{"formula": "In-Ga-Zn oxide (amorphous, 10:1:1 metal atomic ratio)", "case": "O atom (neighbours In at 2.12 Å (which has 5 O), In at 2.14 Å (5 O), In at 2.20 Å (5 O), Zn at 2.32 Å (5 O)), quenched structure 1, no defects, broadening of 1 eV, energy axis shifted so the ZnO peak matches experiment", "xc": "LAK with a full core hole on r2SCAN geometries", "remark": "not checked against measurements; a learned potential made the glass", "O K-edge absorption cross section at the 1st of 2 peaks [Mb]": 1.09, "σ_peak (O K-edge, 2nd of 2 peaks) [Mb]": 0.79}
{"formula": "amorphous InGaZnO4 of low density (4.75 g/cm³)", "case": "O atom (neighbours Zn at 1.84 Å (which has 4 O), In at 2.04 Å (5 O), In at 2.05 Å (5 O)), defect-free, quenched sample 1, 1 eV broadening, energy scale calibrated to ZnO's measured peak", "xc": "LAK with a full core hole on r2SCAN geometries", "remark": "not checked against measurements; a learned potential made the glass", "O K-edge absorption cross section at the 1st of 4 peaks [Mb]": 0.82, "σ_peak (O K-edge, 2nd of 4 peaks) [Mb]": 0.72, "σ_abs at the 3rd of 4 O K-edge peaks [Mb]": 0.57, "oxygen K-edge X-ray absorption cross section at peak 4 of 4 [Mb]": 0.46}
{"formula": "amorphous In-Ga-Zn oxide (In:Ga:Zn = 5:1:6)", "case": "O atom (neighbours Zn at 1.97 Å (which has 5 O), In at 2.04 Å (6 O), In at 2.15 Å (5 O), Zn at 2.41 Å (5 O)), defect-free, quenched sample 4, 1 eV broadening, energy scale calibrated to ZnO's measured peak", "xc": "r2SCAN with a full core hole", "remark": "not checked against measurements; a learned potential made the glass", "O K-edge absorption cross section at the 1st of 4 peaks [Mb]": 0.84, "σ_peak (O K-edge, 2nd of 4 peaks) [Mb]": 0.76, "σ_abs at the 3rd of 4 O K-edge peaks [Mb]": 0.69, "oxygen K-edge X-ray absorption cross section at peak 4 of 4 [Mb]": 0.43}
{"formula": "amorphous In-Ga-Zn oxide (In:Ga:Zn = 4:2:3)", "case": "O atom (neighbours Ga at 1.96 Å (which has 5 O), Ga at 2.10 Å (5 O), In at 2.22 Å (6 O)), defect-free, quenched sample 1, 1 eV broadening, energy scale calibrated to ZnO's measured peak", "xc": "r2SCAN with a full core hole", "remark": "not checked against measurements; a learned potential made the glass", "O K-edge absorption cross section at the 1st of 2 peaks [Mb]": 1.29, "σ_peak (O K-edge, 2nd of 2 peaks) [Mb]": 0.87}
{"formula": "amorphous InGaO_x (In/Ga = 1/1)", "case": "O atom (neighbours Ga at 1.82 Å (which has 4 O), Ga at 1.93 Å (5 O), In at 2.20 Å (5 O)), quenched structure 2, no defects, broadening of 1 eV, energy axis shifted so the ZnO peak matches experiment", "xc": "r2SCAN with a full core hole", "remark": "not checked against measurements; a learned potential made the glass", "O K-edge absorption cross section at the 1st of 4 peaks [Mb]": 1.06, "σ_peak (O K-edge, 2nd of 4 peaks) [Mb]": 1.07, "σ_abs at the 3rd of 4 O K-edge peaks [Mb]": 0.67, "oxygen K-edge X-ray absorption cross section at peak 4 of 4 [Mb]": 0.41}
{"formula": "amorphous In-Zn oxide (In:Zn = 1:3)", "case": "O atom (neighbours Zn at 1.94 Å (which has 4 O), Zn at 2.01 Å (4 O), Zn at 2.03 Å (4 O), In at 2.06 Å (5 O)), defect-free, quenched sample 3, rearranged to a lower form, 1 eV broadening, energy scale calibrated to ZnO's measured peak", "xc": "LAK with a full core hole on r2SCAN geometries", "remark": "not checked against measurements; a learned potential made the glass", "O K-edge absorption cross section at the 1st of 4 peaks [Mb]": 0.74, "σ_peak (O K-edge, 2nd of 4 peaks) [Mb]": 0.90, "σ_abs at the 3rd of 4 O K-edge peaks [Mb]": 0.48, "oxygen K-edge X-ray absorption cross section at peak 4 of 4 [Mb]": 0.48}
{"formula": "In-Ga-Zn oxide (amorphous, 1:1:4 metal atomic ratio)", "case": "O atom (neighbours Ga at 1.90 Å (which has 4 O), Zn at 2.02 Å (5 O), Zn at 2.07 Å (4 O), Zn at 2.10 Å (5 O); 3.96 Å from the defect) at an O vacancy (charge 0; the missing O was bonded to 1 In, 1 Ga and 1 Zn; nearest metals Ga at 1.4 Å, Zn at 1.5 Å, In at 2.8 Å, Ga at 3.3 Å and Zn at 3.5 Å), 1 eV line broadening, absolute energy scale set by the measured peak of ZnO", "xc": "LAK with a full core hole on r2SCAN geometries", "remark": "not checked against measurements; a learned potential made the glass", "O K-edge absorption cross section at the 1st of 3 peaks [Mb]": 1.08, "σ_peak (O K-edge, 2nd of 3 peaks) [Mb]": 0.78, "σ_abs at the 3rd of 3 O K-edge peaks [Mb]": 0.51}
{"formula": "amorphous In₂O₃", "case": "mean spectrum of 8 random O atoms, quenched structure 2, no defects, broadening of 1 eV, energy axis shifted so the ZnO peak matches experiment", "xc": "r2SCAN with half a core hole", "remark": "not checked against measurements; a learned potential made the glass", "O K-edge absorption cross section at the 1st of 2 peaks [Mb]": 0.99, "σ_peak (O K-edge, 2nd of 2 peaks) [Mb]": 0.91}